First-principles data

Calculations on LiFeN in Pmn2_1 with LDA yield a mass density of 4.76 g cm⁻³, a decomposition energy ΔEd (compound minus competing phases) of -68 meV atom⁻¹ and a D(EF) of 0.32 per eV per atom. Calculations on CsFeSe2 in Immm with r²SCAN yield a mass density of 4.36 g cm⁻³, a decomposition energy ΔEd (compound minus competing phases) of -61 meV atom⁻¹ and a crystal binding energy relative to isolated atoms of 3.59 eV atom⁻¹. With r²SCAN, we obtain for Mn3Al5 in I-42d an atomic volume of 14.2 Å³/atom. With r²SCAN, we obtain for a (031) slab of Cr2FeP3 in Pnma an E_surf of 1.53 J m-2. Calculations on MgB2C2 in Pnnm with r2SCAN+rVV10 yield a net magnetization of 0.00 μB/atom. Calculations on GaSiSb in P3 with r2SCAN+rVV10 yield an atomic volume of 25.8 Å³/atom. Calculations on a (103) slab of Ta2Fe6C in I4/mmm with r²SCAN yield a vacuum work function of 3.77 eV. With r²SCAN, we obtain for Mo2PdCu in P2_1 a net magnetization of 0.00 μB/atom. With r2SCAN+rVV10, we obtain for HfCr4 in P4/nmm an atomic volume of 14.8 Å³/atom. With r2SCAN+rVV10, we obtain for Ni3SnTe4 in R-3m a net magnetization of 0.00 μB/atom. With r2SCAN+rVV10, we obtain for PtSc2S4 in P-1 an atomic volume of 20.3 Å³/atom. With r2SCAN+U, we obtain for MnVO4 in Imma an atomic volume of 10.6 Å³/atom. With r²SCAN, we obtain for K2LiSb3O9 in Pnn2 a net magnetization of 0.00 μB/atom. With revTPSS, we obtain for MoMn4OsZn2C in Pmmm an atomic volume of 12.1 Å³/atom. With r²SCAN, we obtain for Gd3Ni2Pb in Cmcm a net magnetization of 3.79 μB/atom. With r²SCAN, we obtain for monoclinic zinc metasilicate pyroxene a mass density of 4.24 g cm⁻³, a decomposition energy ΔEd (compound minus competing phases) of 28 meV atom⁻¹ and a crystal binding energy relative to isolated atoms of 5.40 eV atom⁻¹. Experimentally, ZnSiO3 (ilmenite, R-3) has a density of 5.253 g/cm³ (X-ray density, powder X-ray diffraction). With r2SCAN+U, we obtain for ErMg2ScO5 in P-1 (without spin polarization) a mass density of 5.85 g cm⁻³. With r²SCAN, we obtain for SrGaO in R-3m a net magnetization of 0.00 μB/atom. Calculations on NiPd2O5 in P-1 with r2SCAN+U yield an atomic volume of 10.8 Å³/atom. With HSE06, we obtain for Gd2ZrO5 in Cmcm a theoretical Eg (direct) of 5.59 eV and a theoretical band gap including spin-orbit coupling of 5.46 eV. Calculations on YCuZnAs2 in P3m1 with HSE06 yield a theoretical Eg (direct) of 1.18 eV. Calculations on Cs3RuO2 in P4_2/mnm with r2SCANh yield a theoretical Eg (direct) of 1.46 eV and a mass density of 4.97 g cm⁻³. With r²SCAN, we obtain for Zr3Ti2Mn3 in Cm a ΔHf of -0.04 eV atom⁻¹. With r2SCAN+rVV10, we obtain for Cu2NiWS5 in P-42_1m a ΔHf of -0.48 eV atom⁻¹.